{"formula": "complex formation equilibrium [Ce(H2O)8]³⁺ + C4H4O6²⁻ ⇄ [Ce(C4H4O6)(H2O)6]⁺ + 2 H2O in aqueous medium", "case": "ligand, in any protonation state: L-tartrate", "xc": "ωB97M-V/SMD//B3LYP-D4 with 12 explicit outer waters", "remark": "this method missed its lab check; the method's mean absolute error on like measurements is 1.8 log units", "log10 K_assoc at T = 25 °C": 3.5, "standard Gibbs energy of reaction (Δ_rG°) at 25 °C [kJ mol⁻¹]": -19.7}
{"formula": "silicon-doped InAs (F-43m) with a dopant concentration of 6.6×10²⁰ atoms/cm³ (3.7% of the indium replaced)", "case": "periodic array of neutral dopants, at the undoped r2SCAN+rVV10 lattice, no spin-orbit coupling", "xc": "DFT (r2SCAN)", "remark": "the same calculation in HSE06 missed its lab check; the band is ill-defined at some k-points; the Fermi level is uncertain; the sampled k-points may miss some valleys", "Fermi level position with respect to the valence band edge (E_F − E_v) [eV]": 1.402, "shift of the absorption edge to higher energy [eV]": 1.378}
{"formula": "(110)Si/SiO2 structure", "case": "O atom (bonded to 2 Si at 1.62 Å with an angle of 121°; 5.1 Å into the amorphous SiO2 from the interface) in a stack", "xc": "HSE06 ΔSCF", "remark": "atoms' shifts narrowly missed their lab check; one small model of the interface", "O 1s binding energy shift relative to the average inside the amorphous SiO2 [eV]": -0.06}
{"formula": "gaseous InH(NH2)", "case": "name: amidohydridoindium", "xc": "B2GP-PLYP-D3(BJ)//ωB97X-D3(BJ)", "remark": "not checked against measurements; a structure keeps a stray imaginary mode", "adiabatic ionization potential [eV]": 6.61, "electron affinity (adiabatic) [eV]": 1.51, "vertical electron detachment energy of the anion [eV]": 1.78}
{"formula": "a-In–Ga–Zn–O with cation ratio In:Ga:Zn = 4:1:1", "case": "O atom (bonded to 3 In and 1 Zn; 3.87 Å from the defect) at interstitial H (charge -1; as H on metal; nearest metals In at 1.8 Å, In at 2.0 Å, In at 2.4 Å, In at 3.2 Å and In at 3.6 Å)", "xc": "LAK on r²SCAN geometries", "remark": "such values missed their lab check; a learned potential made the glass; the structure isn't a minimum in HSE06; usually not the lowest form at this charge; includes a lasting rearrangement of the glass", "¹⁷O C_Q [MHz]": 2.18}
{"formula": "2H-MoS2", "sg": "P63/mmc, no. 194", "case": "N substitutional on S, 2H polytype, at the measured lattice, charge -1", "xc": "DFT (r2SCAN)", "Mo Bader charge (mean of 3 atoms, 2.0 Å from defect centre) [e]": 1.39, "Bader effective charge of an individual S atom at a distance of 2.7 Å from the defect center [e]": -0.62, "S Bader charge (mean of 6 atoms, 3.2 Å from defect centre) [e]": -0.65, "Mo Bader charge (mean of 3 atoms, 3.8 Å from defect centre) [e]": 1.26, "S Bader charge (mean of 2 atoms, 4.0 Å from defect centre) [e]": -0.62, "Bader effective charge of an individual S atom at a distance of 4.1 Å from the defect center [e]": -0.65}
{"formula": "Zr3Al", "sg": "Pm-3m, no. 221", "case": "Zr self-interstitial", "xc": "r²SCAN + transition-state theory with r²SCAN vibrations", "remark": "this method missed its lab check on diffusion in compounds; its lowest form is Zr on Al's site plus Al interstitial", "log10 of the defect diffusion coefficient in cm²/s at 300 °C": -8.9}
{"formula": "wurtzite AlN", "sg": "P63mc", "case": "B on Al's site next to Ge on Al's site, in its lowest form at each charge", "xc": "hybrid DFT (HSE06)", "remark": "not checked against measurements", "relaxation volume (charge state +1, electron reservoir at the VBM) [Å3]": -9.8, "trace of the relaxation volume tensor for q = +1, E_F at the CBM [Å3]": -2.8, "dE_f/dε_∥ ((001) biaxial strain, tension positive, charge state +1, E_F = E_VBM) [meV/%]": 304, "minimum ∂E_form/∂ε over orientations, uniaxial tension along [100] with lateral relaxation, charge state +1, Fermi level at E_v [meV/%]": 104, "upper limit over orientations of the formation energy vs. tensile strain slope, uniaxial stress along [100], charge +1, Fermi energy at the valence band edge [meV/%]": 115}
{"formula": "decomposition of adsorbed Mo(PF2)2(PF3)3 to adsorbed Mo(PF2)2(PF3)2 and adsorbed PF3 on the Mo(110) surface", "xc": "RPBE//rev-vdW-DF2", "remark": "this method puts whole depositions too far uphill; a bond is so stretched that an adsorbate may be little more than its pieces", "Δ_rE for separately adsorbed species [eV]": -0.96}
{"formula": "monoclinic ZrO2", "sg": "P21/c", "case": "interstitial C, charge +1, spin 1/2, about C1 symmetry, nucleus: Zr with 7 O at 2.07 to 2.37 Å and 1 C at 2.34 Å, 2.34 Å from the atom with the most spin", "xc": "PBEsol on HSE06 geometries", "remark": "this charge is never the stable one; the isotropic part lacks core polarization", "⁹¹Zr dipolar hyperfine term T (A∥ = a_iso + 2T) [MHz]": -0.57}
{"formula": "CH3NH2* → CH3NH* + H* on Al/Rh-terminated RhAl(110)", "xc": "harmonic transition-state theory on optB88-vdW//rev-vdW-DF2", "remark": "the same calculation in rev-vdW-DF2 missed its lab check on barriers", "decadic logarithm of the forward rate coefficient in s⁻¹ at 200 °C": 3.4, "decadic logarithm of the forward rate coefficient in s⁻¹ at 300 °C": 5.1, "decadic logarithm of the forward rate coefficient in s⁻¹ at 400 °C": 6.2, "log10 of the reverse rate constant in s⁻¹ at 300 °C, per site at unit coverages": 4.2, "log10 of the reactive sticking probability at 300 °C": -2.4}
{"formula": "gaseous Sc(vinyl)Cl2⁻", "case": "doublet, rearranged, anion of: dichloro(vinyl)scandium", "xc": "ωB97X-D3(BJ)", "minimum interatomic separation between Sc and C [Å]": 2.256, "minimum interatomic separation between Sc and Cl [Å]": 2.415}
{"formula": "alpha-quartz SiO2", "sg": "P3221", "case": "interstitial N, net spin 0 μB at charge +1 and 1 μB at charge 0", "xc": "hybrid DFT (HSE06)", "remark": "such values missed their lab check", "emission FWHM at 0 K for electron capture in charge state +1 [eV]": 0.79}
{"formula": "the reaction SiHI* → SiI* + H* on Si-terminated NbSi2(10-12)", "xc": "harmonic transition-state theory on r²SCAN+rVV10//rev-vdW-DF2", "remark": "the same calculation in rev-vdW-DF2 missed its lab check on barriers; a pose with a barely broken bond is lower", "log10 of the reverse rate constant in s⁻¹ at 300 °C, per site at unit coverages": 8.6}
{"formula": "surface decomposition of CH2N* to HCN* + H* on the Al termination of Al3Ti(110)", "xc": "rev-vdW-DF2", "carbon-hydrogen distance in the activated complex (bond being broken) [Å]": 1.63, "ν_imag of the transition state (magnitude, slab frozen) [1/cm]": 749, "net atomic Bader charges summed over the adsorbate in the transition state [e]": -2.57, "zero-point energy contribution to the forward activation barrier [eV]": -0.16}
{"formula": "otherwise hydrogen-covered silicon (110) surface", "case": "reaction SiH3Cl(g) → SiH2Cl* + H* (dissociative adsorption) at two bonded surface atoms (bare Si and bare Si), 1.25 nm² cell", "xc": "transition-state theory on HSE06-D3(BJ)//r²SCAN+rVV10 with a CCSD(T) cluster correction", "remark": "r2SCAN+rVV10 missed its lab check on barriers", "log10(rate/s⁻¹) per free site from the gas at 1 Torr, 400 °C": 1.6, "log10(rate/s⁻¹) per free site from the gas at 1 Torr, 600 °C": 1.6, "log10(rate/s⁻¹) per free site from the gas at 1 Torr, 800 °C": 1.6, "log10(rate/s⁻¹) per free site from the gas at 1 Torr, 1000 °C": 1.7, "log10 of the rate constant in s⁻¹ from the adsorbed state at 400 °C": 9.9, "log10 of the rate constant in s⁻¹ from the adsorbed state at 600 °C": 10.4}
{"formula": "isolated neutral Cr–Os diatomic system", "case": "lowest electronic state found, head-on collision, by centre-of-mass energy", "xc": "scalar-relativistic PBE0", "remark": "not checked against measurements; lacks spin-orbit coupling, which matters here", "apsis of the collision at 1 eV [Å]": 1.662, "apsis of the collision at 3 eV [Å]": 1.569, "apsis of the collision at 10 eV [Å]": 1.431, "apsis of the collision at 30 eV [Å]": 1.262, "apsis of the collision at 100 eV [Å]": 1.048}
{"formula": "gaseous MoCpCl2", "case": "name: dichloro(cyclopentadienyl)molybdenum", "xc": "ωB97X-D3(BJ)", "zero-point vibrational energy (ZPVE) [eV]": 2.386}
{"formula": "monoclinic HfO2", "case": "Hf vacancy, charge -1, spin 1/2, about C1 symmetry, nucleus: O with 3 Hf at 2.06 to 2.09 Å, 2.89 Å from the atom with the most spin", "xc": "hybrid DFT (HSE06)", "remark": "the state is in doubt", "smallest-magnitude principal value of the ¹⁷O hyperfine tensor [MHz]": -1.12, "¹⁷O A-tensor eigenvalue of intermediate magnitude [MHz]": -1.16, "¹⁷O HFC principal value A_ii (greatest in magnitude) [MHz]": -8.63, "core spin-polarisation contribution to A_iso(¹⁷O) [MHz]": 1.83}
{"formula": "the aqueous cleavage of the In-O bond of In(OH)2(H2O)-OGa(OH)2(H2O) (a cluster model of an oxide of In, Ga, Zn or Sn, such as IGZO or ITO) by HF2⁻", "case": "3 further explicit waters, etchant at 1 mol/L, a path on which the metal first binds the new group", "xc": "PBE0-D3(BJ)/SMD//B3LYP-D4", "remark": "this method missed its lab check; the metal has fewer neighbors than in many solids, so may react far more easily than its film; the metal may hold too few waters; ωB97M-V's barriers on metals are below measured ones; forms with a further bridge, which can be much lower, were left out", "effective activation Gibbs energy at 25 °C (maximum rise above the lowest preceding minimum, reactants included) [kJ mol⁻¹]": 36.7, "common logarithm of the transition-state theory (TST) rate per bond per second in 1 molar etchant at 25 °C": 6.4}
{"formula": "atomic Cl adsorbed on clean Cu(100)", "case": "coverage 0.99 per nm²", "xc": "RPBE", "remark": "the same calculation in r2SCAN+rVV10 missed its lab check", "adsorbate binding energy E_b (more negative = stronger binding) [eV]": -3.09, "adsorption energy relative to ½ Cl2 [eV]": -1.80}
{"formula": "gaseous CFCl2I", "case": "name: dichlorofluoroiodomethane", "xc": "ωB97M-V//ωB97X-D3(BJ)", "vertical ionisation energy (VIE) [eV]": 9.97, "adiabatic ionization potential [eV]": 9.88}
{"formula": "the gas-phase dissociative electron attachment e⁻ + 4-CF3C6H4NH2 → C7H4F3 (SMILES FC(F)(F)c1cc[c]cc1) + NH2⁻", "case": "parent molecule: 4-(trifluoromethyl)aniline", "xc": "r²SCAN-D4//ωB97X-D3(BJ)", "remark": "not checked against measurements", "minimum energy thermochemically required for the reaction at 0 K [eV]": 3.75}
{"formula": "Ge–H oxidation reaction between the germanium model cluster GeH(GeH3)2-H and H2SO5 in water", "case": "3 further explicit waters, etchant at 1 mol/L, its parts already together, one-step oxidation", "xc": "ωB97M-V/C-PCM//B3LYP-D4", "remark": "this method missed its lab check; B3LYP-D4 and ωB97M-V disagree, so the saddle may be misplaced; probably too high, as this functional overestimates saddles with a long O-O bond; ωB97M-V's barriers for Ge and SiGe are far above those from measured etch rates", "effective activation Gibbs energy at 25 °C (maximum rise above the lowest preceding minimum, reactants included) [kJ mol⁻¹]": 150.0, "log10 of the pseudo-first-order Eyring rate constant per bond in s⁻¹ at 25 °C and 1 mol/L preassociated etchant": -13.5}